Simulation summary

LAK on r²SCAN geometries run on amorphous InGaZnO4, Ga atom (bonded to 5 O; to 4 O without the defect; 3.37 Å from the defect) at interstitial H (charge -1; as a hydroxyl; nearest metals Zn at 2.4 Å, Zn at 2.4 Å, Zn at 2.5 Å, In at 2.7 Å and Ga at 2.8 Å) (remark: such values missed their lab check; a learned potential made the glass; metals trap two of the electrons, and in HSE06 such forms are almost never as stable as charge +1; includes a lasting rearrangement of the glass) finished: quadrupole coupling C_Q of ⁷¹Ga = 21.2 MHz